Crystal; Symmetry; Functional; Result
yavapaiite-type BaSn(PO4)2; -; DFT-r2SCAN; "mean surface energy of the equilibrium shape 0.79 J/m²; share of the equilibrium shape on its main form of face 51 %; flatness of the equilibrium shape 1.3; elongation of the equilibrium shape 1.13; sphericity of the equilibrium shape 0.87; formation energy of a 5 nm particle -2.496 eV per atom"
BaCuScS3; Cmcm; DFT-r2SCAN; "density 4.43 g/cm³; energy above competing phases -67 meV/atom; cohesive energy 5.02 eV/atom"